* SbTe2 (P-3m1): G0W0@r²SCAN G0W0 band narrowing at the Fermi level (r2SCAN starting point) 1 %, width of the occupied bands in r²SCAN-based single-shot GW 5.46 eV, G_0W_0(r²SCAN) QP spectral weight Z at the Fermi energy 0.712
* ScTi4N4 (I4/m): r²SCAN, from the Fermi surface mean plasma frequency 3.73 eV
* InSiTe3 (P-31m): HSE06 theoretical energy band gap 0.95 eV
* Mn2GeO6 (P-31m): r2SCAN net spin moment 0.00 Bohr magnetons per atom
* Pd2SnSe3 (P-3m1), (0001) surface plane: r2SCAN work function 4.76 eV
* orthorhombic perovskite LaGaO3: HSE06 heat of formation -2.80 eV per atom
* MnCoAs (Pnma): r2SCAN volumetric mass density 7.87 g cm⁻³, E_hull (compound itself excluded from the hull) 37 meV/atom, E_coh 3.90 eV per atom, total DOS at the Fermi energy 0.26 per eV per atom
* α-Fe6Ga5: r2SCAN elastic shear modulus 66 GPa, Young's modulus (Y) 171 GPa
* BeRh2O4 (Pnma): r²SCAN+U elastic shear modulus 106 GPa, Young's modulus (Y) 277 GPa
* CaCoN (P42/mmc): Meep, on r²SCAN with the gap of HSE06 dense-line contrast of the mask 97.7 %, reticle-induced offset in best focus between two pitches 7.2 nm
* VSb2O5 (Pnma): r²SCAN+U (remark: without LO-TO splitting) highest optical phonon frequency at Γ 1015 1/cm
* ordered MgTe0.75S0.25 (Pmm2): HSE06 (remark: without LO-TO splitting) highest optical phonon frequency at Γ 318 1/cm